First-principles data

crystal	symmetry	case	functional	minimum Na–Na separation [angstrom]
Ga5NaS9	P1	close pair	DFT (r2SCAN)	3.275